Calculated properties

formula & space group & case & theory & result \\
\hline
KCdSb & P4/nmm, #129 & biaxial ε∥ = +1%, (001) plane & PET-OMat-S (machine-learned potential) & E_strain 0.866 meV atom⁻¹; direction-averaged in-plane stress σip (positive for tension) 0.401 GPa \\
ScInN₂ & R3̄m, #166 & biaxial ε∥ = -0.75%, (0001) plane & PET-OMat-S+D3(BJ) (machine-learned potential) & E_strain 1.775 meV atom⁻¹; direction-averaged in-plane stress σip (positive for tension) -3.181 GPa \\
C54-TiSi₂ & - & biaxial ε∥ = -3%, (010) plane & SevenNet-l3i5 (machine-learned potential) & E_strain 31.46 meV atom⁻¹; direction-averaged in-plane stress σip (positive for tension) -12.63 GPa \\
InAl₃O₆ & R32, #155 & biaxial ε∥ = -2%, (0001) plane & PET-OMAD-S+D3(BJ) (machine-learned potential) & E_strain 11.72 meV atom⁻¹; direction-averaged in-plane stress σip (positive for tension) -10.31 GPa \\
HfZr₃O₈ & Pmm2, #25 & ε = +2.4% along [001], all other strain components zero & PET-OMAD-S+D3(BJ) (machine-learned potential) & E_strain 6.023 meV atom⁻¹; applied uniaxial stress (σ > 0 for tension) 6.993 GPa \\
WMo₃N₄ & P6̄m2, #187 & uniaxial [0001] strain of -3% & MACE-MPA-0 (machine-learned potential) & E_strain 21.57 meV atom⁻¹; applied uniaxial stress (σ > 0 for tension) -23.07 GPa \\
monoclinic NaOH & P21/m & -3% uniaxial strain along [100], other dimensions held & PET-OMat-S (machine-learned potential) & E_strain 2.813 meV atom⁻¹; applied uniaxial stress (σ > 0 for tension) -2.776 GPa \\
GeSi₂P₄ & P2₁/m, #11 & biaxial ε∥ = +2.4%, (100) plane & DFT-PBEsol & E_strain 8.566 meV atom⁻¹; direction-averaged in-plane stress σip (positive for tension) 2.629 GPa \\